Crystal; Space group; Case; Functional; Remark; Result; measured
scheelite-type LiBiF4; -; -; the RPA on formation and cohesion (on r²SCAN's orbitals); -; "RPA cohesive energy 3.85 eV atom⁻¹; RPA energy of formation ΔE_f -2.705 eV atom⁻¹"; -
Mn3Fe5; Cmmm; (1 1 0)-oriented surface; r2SCAN; -; specific surface energy 1.9 J/m²; -
BaSrNI; R-3m; -; r²SCAN+rVV10; -; total magnetic moment per atom 0.0 μ_B/atom; -
C40 VSi2; P6422; -; r²SCAN+rVV10; the magnetic order is undecided; total magnetic moment per atom 0.1 μ_B/atom; -
ordered Ta0.5Nb0.5O2; C2/m; -; r2SCAN; -; bulk modulus K 219 GPa; -
Ti6Ga2C; P4/mmm; -; r2SCAN; -; "crystal density 5.34 g cm⁻³; decomposition energy (negative if stable) 36 meV/atom; E_coh per atom 5.14 eV atom⁻¹; density of states at the Fermi level 0.70 per eV per atom"; -
Sc3Ge2S; Immm; -; r2SCAN; -; average volume per atom 20 Å3/atom; -
CsCl-type CaTl; Pm-3m; -; the RPA on formation and cohesion (on r²SCAN's orbitals); -; "RPA cohesive energy 2.29 eV atom⁻¹; RPA energy of formation ΔE_f -0.399 eV atom⁻¹"; formation enthalpy = -163.2 kJ/mol